Simulation summary

Crystal & System & Theory & Remark & Thermochemical threshold at 0 K [eV] \\
\hline
gas-phase DEA channel TaF(NH$_{2}$) + e⁻ → TaF⁻ + NH$_{2}$ & - & r2SCAN-D4//ωB97X-D3(BJ) & not checked against measurements; a ground state's spin is unsure & 3.95 \\
the gas-phase dissociative electron attachment e⁻ + CHF2CF2CH2F → CHF2CF2CHF⁻ (as loosely held pieces) + H & parent molecule: 1,1,2,2,3-pentafluoropropane & PBE0-D3(BJ)//ωB97X-D3(BJ) & not checked against measurements & 1.72 \\
the gas-phase dissociative ionization e⁻ + GeF(NH2)2 → Ge(NH2)2 + F⁺ + 2 e⁻ & - & r2SCAN-D4//ωB97X-D3(BJ) & not checked against measurements & 20.96 \\
gas-phase DEA channel Mo(NH$_{2}$)$_{2}$ + e⁻ → Mo(NH$_{2}$)⁻ + NH$_{2}$ & - & PBE0-D3(BJ)//ωB97X-D3(BJ) & not checked against measurements & 3.13 \\
F⁻ formation from gaseous MoO$_{2}$F$_{2}$ by electron-induced ion-pair dissociation, leaving MoO$_{2}$F⁺ & - & ωB97M-V//ωB97X-D3(BJ) & not checked against measurements & 11.85 \\
H⁻ formation from gaseous ZnH$_{2}$ by electron-induced ion-pair dissociation, leaving ZnH⁺ & - & B2GP-PLYP-D3(BJ)//ωB97X-D3(BJ) & not checked against measurements & 10.61 \\
dissociative ionization of gaseous OsCl by electron impact to give Os + Cl⁺ + 2 e⁻ & - & ωB97M-V//ωB97X-D3(BJ) & not checked against measurements; includes a large, rough spin-orbit shift & 16.51 \\
Cl-loss channel forming Sn(NH$_{2}$)$_{2}$⁻ in DEA to gaseous SnCl(NH$_{2}$)$_{2}$ & - & PBE0-D3(BJ)//ωB97X-D3(BJ) & not checked against measurements & 2.04 \\
gas-phase dissociative ionization e⁻ + Mg(NMe2) → Mg⁺ + NMe2 + 2 e⁻ & - & B2GP-PLYP-D3(BJ)//ωB97X-D3(BJ) & not checked against measurements & 8.85 \\
the gas-phase ion-pair formation e⁻ + CFBrI2 → CBrI2⁺ + F⁻ + e⁻ & - & B2GP-PLYP-D3(BJ)//ωB97X-D3(BJ) & not checked against measurements & 8.30 \\
the gas-phase dissociative ionization e⁻ + SiMe(NC4H8) → SiMe⁺ + NC4H8 + 2 e⁻ & ligand: pyrrolidino & CCSD(T)//ωB97X-D3(BJ) & not checked against measurements & 11.06 \\
the gas-phase dissociative electron attachment e⁻ + IrOI → IrO⁻ + I & - & CCSD(T)//ωB97X-D3(BJ) & not checked against measurements; some of this molecule's thresholds have a large triples correction; a ground state's spin is unsure & 0.79 \\
dissociative electron ionisation of an isolated HfH$_{3}$ molecule into HfH$_{2}$⁺, atomic hydrogen and 2 outgoing electrons & - & ωB97M-V//ωB97X-D3(BJ) & not checked against measurements & 10.21 \\
the gas-phase dissociative electron attachment e⁻ + SiMe3(NHMe) → SiMe2(NHMe)⁻ + CH3 & - & r2SCAN-D4//ωB97X-D3(BJ) & not checked against measurements & 2.97 \\
electron-induced loss of a singly charged hydrogen cation from gas-phase HNC leaving neutral CN and 2 free electrons & parent molecule: hydrogen isocyanide & r2SCAN-D4//ωB97X-D3(BJ) & - & 18.30 \\
the gas-phase dissociative ionization e⁻ + TaCl5(PMe3) → TaCl5 + PMe3⁺ + 2 e⁻ & - & PBE0-D3(BJ)//ωB97X-D3(BJ) & not checked against measurements & 9.07 \\
the gas-phase dissociative electron attachment e⁻ + NbH3 → NbH2 + H⁻ & - & r2SCAN-D4//ωB97X-D3(BJ) & not checked against measurements; a structure keeps a stray imaginary mode & 1.99 \\
gas-phase dissociative electron attachment e⁻ + AlMe3(SMe2) → AlMe3⁻ + Me2S & - & PBE0-D3(BJ)//ωB97X-D3(BJ) & not checked against measurements & 0.77 \\
the gas-phase dissociative electron attachment e⁻ + GeI4 → GeI3 + I⁻ & - & B2GP-PLYP-D3(BJ)//ωB97X-D3(BJ) & not checked against measurements & -0.58 \\
reaction Co(SiH$_{3}$)(CO)$_{4}$(g) + e⁻ → Co(SiH$_{3}$)(CO)$_{3}$(g) + CO⁺(g) + 2e⁻ & - & PBE0-D3(BJ)//ωB97X-D3(BJ) & not checked against measurements & 15.57 \\
the gas-phase dissociative electron attachment e⁻ + Cu(acac) → Cu + acac⁻ & acac: acetylacetonato & B2GP-PLYP-D3(BJ)//ωB97X-D3(BJ) & not checked against measurements & 0.72 \\
dissociative attachment process e + SbH$_{2}$(NH$_{2}$) → H⁻ + SbH(NH$_{2}$) in the gas phase & - & CCSD(T)//ωB97X-D3(BJ) & not checked against measurements & 1.98 \\
gas-phase dissociative ionization e⁻ + InMe2(CF3) → InMe(CF3) + CH3⁺ + 2 e⁻ & - & ωB97M-V//ωB97X-D3(BJ) & not checked against measurements & 12.49 \\
gas-phase ion-pair formation e⁻ + Mo(NtBu)2Me2 → Mo(NtBu)Me2⁻ + NtBu⁺ (rearranged) + e⁻ & - & r2SCAN-D4//ωB97X-D3(BJ) & not checked against measurements; a ground state's spin is unsure & 10.34 \\